DFT results

Within r²SCAN, an O atom (bonded to 1 In and 3 Zn; 3.84 Å from the defect) at an O vacancy (charge +2; the missing O was bonded to 1 In and 3 Zn; nearest metals Zn at 2.1 Å, In at 2.2 Å, Zn at 2.3 Å, Zn at 2.4 Å and In at 3.4 Å) in amorphous In-Zn oxide (In:Zn = 1:3) (remark: not checked against measurements; a learned potential made the glass; includes a lasting rearrangement of the glass; without the cell's charged background, about 0.2 eV higher per unit of positive charge; with the core hole its sign may differ) is found to have an O 1s binding energy shift in the initial-state approximation, relative to the O mean in the pristine film of 0.04 eV and an O 1s BE shift (initial state only, same atom, defective minus pristine) of 0.26 eV.
Within ωB97X-D3(BJ), gaseous CoF(OH)⁻ (triplet, anion of: fluoro(hydroxo)cobalt) is found to have a ZPE of 0.366 eV.
Within HSE06, Cu<sub>i</sub> in quartz (O<sub>2</sub>Si) in #154 (charge +2, spin 1/2, about C1 symmetry, nucleus: O with 2 Si at 1.68 to 1.69 Å and 1 Cu at 1.89 Å, 1.89 Å from the atom with the most spin, mean of 2 alike) is found to have a ¹⁷O isotropic hyperfine coupling constant of -29.3 MHz, a ¹⁷O anisotropic HFCC A<sub>aniso</sub> (A∥ = A<sub>iso</sub> + 2A_aniso) of -10.8 MHz, a ¹⁷O quadrupole coupling constant of 5.41 MHz, an asymmetry of the EFG tensor of 0.48, a N↑ − N↓ in the atom's Voronoi cell of 0.055 electrons and a local s-channel spin population (PAW-sphere projection) of 0.004 electrons.
the reaction Mo(C6H6)2* → Mo(C6H6)* + C6H6* on Mo(110) precovered with 4.6 NH per nm² (1.75 nm² cell) was studied in harmonic transition-state theory on rev-vdW-DF2 (remark: this method missed its lab check on clean surfaces' barriers; the saddle is mainly another motion than the bond's breaking; may be too fast, as any rise to the separated fragments isn't counted), where its base-10 logarithm of the forward reaction rate constant in s⁻¹ at 200 °C equals 0.7, its base-10 logarithm of the forward reaction rate constant in s⁻¹ at 300 °C equals 2.8 and its base-10 logarithm of the forward reaction rate constant in s⁻¹ at 400 °C equals 4.3.
H<sub>2</sub> adsorption on AlN(0001) covered by NH<sub>2</sub> on 0.75 and NH<sub>3</sub> on 0.25 of the top Al atoms (intact molecule, surface coverage 1.00 nm^-2) was studied in r2SCAN+rVV10 (remark: the slab has an unscreened polarization field), where its net charge of the adsorbed species by Bader partitioning equals -0.01 e and its ΔE<sub>vac</sub> on adsorption equals 0.02 eV.
gaseous AlMe(OtBu) (name: (tert-butoxo)(methyl)aluminium) was studied in ωB97M-V//ωB97X-D3(BJ), where its Al 3s contribution to the hole orbital after ionisation without geometry relaxation equals 36 %, its Al 3p contribution to the hole orbital after ionisation without geometry relaxation equals 28 %, its C 2p contribution to the hole orbital after ionisation without geometry relaxation equals 13 %, its O 2p contribution to the hole orbital after ionisation without geometry relaxation equals 9 %, its share of the vertical-ionization hole orbital not accounted for by the isolated atoms' occupied shells equals 7 % and its hole-orbital RMS radius (vertical ionisation) equals 1.9 angstrom.
individual Ir atom on a free-standing 1H-MoSe<sub>2</sub> membrane with a hole of one Mo atom and the six Se atoms bonded to it (at the relaxed adatom position) was studied in r2SCAN+rVV10 (remark: this method missed its lab check), where its absolute out-of-plane displacement from the sheet mid-plane equals 0.00 angstrom.
Within scalar-relativistic MP2, a neutral Ni atom interacting with a neutral As atom in vacuum (lowest electronic state found, head-on collision, vs. center-of-mass energy) (remark: not checked against measurements) is found to have a classical turning point at 100 eV of 0.991 angstrom.
Within a collision-limit estimate on CCSD(T)//PBE0-D3(BJ), the gas-phase reaction TeCl(NEt2) → TeCl + NEt2 (remark: not checked against measurements; spin-orbit coupling is treated only roughly) is found to have an upper bound on log10(k∞/s⁻¹) at 200 °C of -3.4, an upper bound on log10(k∞/s⁻¹) at 300 °C of 0.4 and an upper bound on log10(k∞/s⁻¹) at 400 °C of 3.1.
Within PBEsol ΔSCF on r2SCAN+rVV10 geometries, a C atom (in C5CrO5; bonded to O and Cr; one of 3 alike) of reacted Cr(CO)6 (split into C5CrO5 (on Ru) and CO (on Ru)) on (2×2)-O/Ru(0001) (0.25 ML, hcp hollow) (at a coverage of 0.99/nm²) (remark: not checked against measurements; other products may be lower) is found to have a ΔBE(C 1s) vs. C bonded to O and Cr in Cr(CO)<sub>6</sub>(g), bare-surface work function added of -2.42 eV.
Within transition-state theory on r2SCAN+rVV10, the reaction Si-OH + NH3 → Si-NH2 + H2O of one molecule with one Si-OH bond in non-crystalline SiO<sub>2</sub> with 1 mol of OH per 6 mol of Si (simulation cell Si<sub>36</sub>O<sub>75</sub>H<sub>6</sub>) (attack at Si with 4 O nearest neighbors, breaking a typical 1.61 Å bond to O, which has 1 H and 1 Si as neighbors and a bond angle of 123°) (remark: not checked against measurements; the glass is a bond-switching model; may be several orders of magnitude too high; no tunnelling or back reaction) is found to have a log10 of the reaction rate constant k in s⁻¹ at 25 °C, starting from the molecular precursor state beside the bond of -16.3 and a log10 of the rate in s⁻¹, normalized per bond, at the equilibrium gas loading for 1 bar and 25 °C of -16.3.
Within rev-vdW-DF2//r2SCAN+rVV10, the reaction C5H5* + H* → CpH (ligand's removal by adsorbed hydrogen; following CpH → C5H5* + H*) on uncovered Ir(111) surface (1.02 nm² surface cell) (remark: not checked against measurements) is found to have an activation energy of 0.87 eV, a reverse reaction barrier relative to the adsorbed product state of 0.30 eV and a ΔE‡_overall, largest rise from any state to a subsequent one, desorption step included of 2.48 eV.
The band of the Si-H stretch of SiH bonded to three Si (one mode per cell) at the reacting site before the step Si-H* + HfCl4 → Si-HfCl3* + HCl on dimerized Si(100) slab (2×1 reconstruction, one terminal H per dimer atom) (cell area 1.2 nm²) was studied in rev-vdW-DF2 (remark: not checked against measurements), where its surface-normal component of the infrared intensity per cell equals 17 km/mol.
the reaction Mo((CH3)3CNH)((CH3)3CN)(NH2)* → Mo((CH3)3CNH)((CH3)3CN)(NH)* + H* on Mo/N-terminated β-Mo2N(001) was studied in RPBE//rev-vdW-DF2 (remark: this method puts whole depositions too far uphill; the program warned about an electronic state), where its Δ<sub>r</sub>E for separately adsorbed species equals -0.22 eV.
Within LAK on r2SCAN geometries, an In atom (bonded to 5 O at 2.06 to 2.28 Å) in amorphous InGaZnO<sub>4</sub> (a-InGaZnO<sub>4</sub>) (undefected host, quenched structure no. 2) (remark: such values missed their lab check, which had only other elements; a learned potential made the glass; the sign means little, as η is near 1) is found to have a ¹¹⁵In C_Q of 181 MHz.
Y/V co-substituted anatase TiO<sub>2</sub> with 1 Y and 1 V on the Ti sublattice per 8 f.u. (lowest arrangement found, stress-free, space group Cmm2, the ideal anatase cell's axes a ≤ b) was studied in LDA (remark: the same calculation in PBEsol on the r2SCAN+rVV10 structure missed its lab check; functionals give different space groups), where its ion-clamped dielectric constant in the a direction equals 6.65, its electronic dielectric constant ε<sub>∞</sub> along b equals 6.31 and its ε<sub>∞</sub> along c equals 5.57.